| formula | space group | system | theory | result |
|---|---|---|---|---|
| Mn7Os | I4/mmm | - | SevenNet-0 (machine-learned potential) | shear modulus (Hill average) 52.50 GPa; Young's modulus (Hill average) 146.6 GPa; elastic constant C11 276.3 GPa; elastic constant C12 224.8 GPa; elastic constant C13 222.2 GPa; elastic constant C33 246.0 GPa |
| Zn6HgSe7 | R3m | - | DFT-HSE06 | elastic Debye temperature 249.5 K |
| Ca3Ga2O6 | I4/mmm | - | GW (G₀W₀@PBE) | reflectance at 589 nm 9.405 %; refractive index at 589 nm 1.885; extinction coefficient at 589 nm 0.000; refractive index at 193 nm 2.180; extinction coefficient at 193 nm 0.236 |
| CaBa2B2Se6 | C2/m | - | DFT-HSE06 | volume 27.8 Å³ per atom |
| VNb2Ta2C5 | R3m | +0.75% biaxial strain in the (0001) plane | DFT-PBEsol | volume 10.7 Å³ per atom |
| Au2PbBaAs2 | P-3m1 | - | M06-SX | density of states within about 0.2 eV of the Fermi level 0.089 states/eV per atom |
| Al4CoIr5 | P4/mmm | +1% biaxial strain in the (001) plane, other dimensions held | DFT-PBEsol | energy relative to the unstrained cell 4.347 meV/atom; mean in-plane stress, positive in tension 5.317 GPa |
| CdMg3Se2Te2 | R3m | at 2 GPa | BEEF-vdW | calculated smallest direct gap 1.444 eV |